DFT results

We ran DFT-PBEsol on the (110) surface of Pb2OFCl [Cmme] (5.3 Å film) and found that its ionization energy is 5.5 eV.

We ran WC on YRe2SiC [Cmcm] and found that its calculated VBM–CBM gap is 0.0 eV.